DFT results

Formula	System	Theory	Remark	Quadrupole coupling C_Q of ¹⁷O [MHz]	Field-gradient asymmetry η
amorphous In-Ga-Zn-O (In:Ga:Zn = 3:2:1)	O atom (bonded to 4 In at 2.10 to 2.32 Å), quenched structure 6, no defects	r2SCAN meta-GGA	such values missed their lab check; a learned potential made the glass	1.38	0.60